(10-10)-oriented AlYMg surface [P6_3/mmc], 13.1 Å film; PET-OMAD-S (machine-learned potential); surface energy: 1.33 J/m2
Ga6RhIr2 [P-3m1], Cd-for-Ga substitution (next to 4 Ir), 1 in 24; r2SCAN+SOC; density of states within about 0.4 eV of the Fermi level: 0.402 states/eV per atom
(100)-oriented Al3ZnPt4 surface [I4/mmm], 6.0 Å film; r2SCAN+SOC; density of states within about 0.2 eV of the Fermi level: 0.353 states/eV per atom
AgNi3Co4 [P-4m2], Al-for-Co substitution (site 3 of 3), 1 in 16; DFT-PBEsol; density of states within about 0.4 eV of the Fermi level: 1.106 states/eV per atom; spin polarisation near the Fermi level: -59.70 %; net spin moment of the cell: 30.14 μB; largest spin moment on one atom: 1.717 μB
(100)-oriented NiScC2 surface [P4/nmm], 6.7 Å film; DFT-r2SCAN; work function: 3.81 eV
Ti4HfN4 [I4/m]; SevenNet-0 (machine-learned potential) (remark: without LO-TO splitting); top optical phonon: 513 cm-1
NbMo2Si6 [C222], neutral Nb-on-Mo antisite, 36-atom cell, from the pure elements; DFT-PBEsol; defect formation energy: -0.24 eV
Pd5CrP [P4/mmm], neutral Cr self-interstitial, 28-atom cell; BLYP; density of states within about 0.4 eV of the Fermi level: 0.660 states/eV per atom; spin polarisation near the Fermi level: 65.39 %; net spin moment of the cell: 18.05 μB; largest spin moment on one atom: 3.257 μB
(010)-oriented ordered Mg0.5Hg0.5Se surface [Cm], 6.4 Å film; DFT-r2SCAN; ionization energy: 5.93 eV
chalcopyrite-type CuPN2, Pt-for-Cu substitution, 1 in 8; DFT-HSE06 (remark: doubtful); calculated widest gap near the Fermi level: 1.593 eV
ordered Zr0.5Ti0.5O2 [P4/nbm]; DFT-r2SCAN; volume: 10.6 Å³/atom
(010)-oriented Cr2Y2C3 surface [C2/m], 8.4 Å film; rMS-RPBEl; density of states within about 0.2 eV of the Fermi level: 0.539 states/eV per atom
Sc2CoRh3Sn2 [Fmmm]; DFT-PBEsol; energy of formation: -0.71 eV/atom
indium arsenate [I4_1/amd]; DFT-PBEsol; bulk modulus: 141 GPa
BiNi2Sc5 [I4/mcm]; PBEsol+DMFT; largest lasting moment of a d shell in the paramagnet: 0.031 μB; largest instantaneous moment of a d shell: 1.025 μB
(110)-oriented ordered Ba0.5Ca1.5Ge surface [Pmc2_1], 13.0 Å film; DFT-PBEsol; surface energy: 0.68 J/m2
YSi3 [I4/mmm], Ru-for-Y substitution (17-fold site), 1 in 8; AM05 (remark: doubtful: it includes the strain energy of another functional's geometry); substitution energy: 2.56 eV
(010)-oriented HgK2SeTe surface [P2_1/m], 9.1 Å film; HISS+SOC; calculated band gap: 2.74 eV
GaIn5TeSe5 [Cm], 2D sheet, 2 layers; DFT (LDA) (remark: doubtful); electron affinity: 4.74 eV
Ga3K [F222], Si-for-Ga substitution (5-fold site), 1 in 18; DFT (LDA) (remark: doubtful: it includes the strain energy of another functional's geometry); substitution energy: 0.63 eV
MnCs3Cl5 [I4/mcm], neutral Cl self-interstitial, 36-atom cell; DD-r2SCANH; calculated gap between filled and empty levels: 3.826 eV; net spin moment of the cell: 19 μB; largest spin moment on one atom: 4.525 μB
(010)-oriented In2Zn4Zr3 surface [C2/m], 4.4 Å film; DFT-r2SCAN; density of states within about 0.2 eV of the Fermi level: 0.971 states/eV per atom
(001)-oriented Pd4CaP2 surface [P4_2/mnm], 5.5 Å film; DFT-HSE06; calculated band gap: 0.00 eV
Sn4TaS6Se4 [P3m1], Bi-for-Sn substitution (site 2 of 4), 1 in 12; MACE-MPA-0 (machine-learned potential) (remark: doubtful: it includes the strain energy of another functional's geometry); substitution energy: 0.87 eV
(100)-oriented BiTl5Se4 surface [C2/m], 8.4 Å film; DFT (LDA) (remark: doubtful: it includes the strain energy of another functional's geometry); surface energy: 0.17 J/m2
Zr3Y4O12 [P-1], Ta-for-Zr substitution (site 2 of 2), 1 in 6; DFT-r2SCAN; net spin moment of the cell: 1 μB; largest spin moment on one atom: 0.369 μB
S [C2/c]; r2SCAN+D3(BJ); hole mass (harmonic mean over directions): 0.469 m_e; shear modulus (Hill average): 9.59 GPa; Young's modulus (Hill average): 23.67 GPa; Poisson's ratio (Hill average): 0.234; vs experiment: S (Fddd): Young's modulus = 19.5 GPa; S (amorphous, glassy): Poisson's ratio = 0.379 (273 K); S (orthorhombic, Fddd): shear modulus = 5.3 GPa (single crystal, 298 K, isotropic average)
(010)-oriented AgLaBaS3 surface [P2_1/m], 6.4 Å film; MACE-MPA-0 (machine-learned potential); surface energy: 0.72 J/m2
CoFe5Mn2 [R3m]; optB88-vdW; density of states within about 0.4 eV of the Fermi level: 1.627 states/eV per atom
Ba4SbSe2Br [I4/mmm], S-for-Se substitution, 1 in 8; DFT-r2SCAN; lattice constant a: 6.781 Å; lattice constant c: 13.61 Å; mean distance from the doped site to its 6 nearest neighbours: 3.345 Å; change in volume per atom: -0.554 %
CuLaCa2 [P4mm]; DFT-r2SCAN; energy of formation: -0.02 eV/atom
ordered In0.5Al0.5P [Pmm2], neutral P vacancy defect (site 3 of 6), 24-atom cell, from the pure elements; DFT-r2SCAN; defect formation energy: 3.57 eV